formula & symmetry & method & shear modulus [GPa] & Young's modulus [GPa] & Poisson ratio & density [g/cm³] & hydrostatic bulk modulus [GPa] & universal anisotropy index & measured \\
\hline
Ba$_{3}$PtS$_{2}$ & Immm & r2SCAN+rVV10 & 24.5 & 62.3 & 0.27 & 5.74 & 45.0 & 1.1 & - \\
orthorhombic silicon diphosphide & Pbam & r2SCAN+rVV10 & 18.6 & 45.0 & 0.21 & 2.41 & 18.3 & 7.5 & SiP2 (phase not stated): bulk modulus = 128.4 GPa (298 K) \\
Ag5Al3 & C2/m & r²SCAN & 32.9 & 89.4 & 0.36 & 7.82 & 106 & 2.4 & - \\
HfTaGe & P4/nmm & r²SCAN & 69.2 & 182 & 0.32 & 13.1 & 168 & 6.7 & - \\
TiNiPtZn & I$\bar{4}$m2 & r²SCAN & 66.6 & 179 & 0.35 & 11.3 & 194 & 2.8 & - \\
Zr2AuC & Cmcm & r²SCAN & 58.4 & 157 & 0.34 & 9.76 & 165 & 2.8 & - \\
K$_{3}$Ba$_{2}$UO$_{6}$ & C2/m & r2SCAN+U & 28.1 & 72.4 & 0.29 & 5.20 & 53.9 & 0.85 & - \\
GaCrSe$_{3}$ & Pnma & r²SCAN & 21.1 & 52.8 & 0.25 & 4.94 & 34.7 & 1.2 & - \\